DFT results

Within GGA-PBE, FePb2TaO6 (space group Pmm2, No. 25) is found to have a volume per atom of 13.3 Å³/atom.

Within MACE-MPA-0 (machine-learned potential), AuAlSe2 (space group P3m1, No. 156) is found to have a C44 of 6.70 GPa, a Hill-averaged Poisson ratio of 0.426, a polycrystalline longitudinal elastic wave velocity v_l of 3.034 km s⁻¹, a transverse sound velocity v_t of the polycrystalline aggregate of 1.087 km s⁻¹ and a Debye temperature Θ_D from the average sound velocity of 124.9 K.

fluorite-type SnO2 was studied in r2SCAN meta-GGA, where its ρ equals 7.648 g/cm^3. When SnO2 (cassiterite, P42/mnm) is measured, the density is 6.9 g/cm³ (average for mineral).

Within r2SCAN meta-GGA, Ba2ScNbO6 (space group P4/mmm) (+1% uniaxial strain along [110]) is found to have a strain averaged over the two transverse directions of -0.241 %.